First-principles data

HfO₂ (amorphous, 6.7 surface F per nm²), reaction Ru(tmm)(CO)3 → Ru(tmm)(CO)2* + CO (Ru(tmm)(CO)3 = tricarbonyl(trimethylenemethane)ruthenium) at a full inhibitor layer of butanethiol (bound by BuSH + F* → C4H9S* + HF; 4.2 per nm²), 1.19 nm² supercell; HSE06-D3(BJ)//r²SCAN+rVV10 (remark: not checked against measurements; a higher saddle may lie on the way; a surface atom is drawn up, over an unknown barrier; an unconfirmed saddle; one patch of a glass that a learned potential made; the slab has a lower form); apparent activation energy relative to the separated reactants 2.45 eV; activation energy from the adsorbed state 3.13 eV; ΔETS = ETS(with inhibitor) − ETS(without inhibitor), best site on each surface 1.67 eV
SiO₂(101) (α-cristobalite, NH₂ coverage 4.9 nm⁻²), reaction N-H* + Hf(NEtMe)4 → N-Hf(NEtMe)3* + HNEtMe (Hf(NEtMe)4 = tetrakis(ethylmethylamido)hafnium), 1.63 nm² supercell; rev-vdW-DF2//r²SCAN+rVV10 (remark: r2SCAN+rVV10 missed its lab check on barriers; the slab has a lower form; the surface is metastable, as it has a lower form); activation energy from the adsorbed state 0.40 eV; apparent activation energy relative to the separated reactants -0.32 eV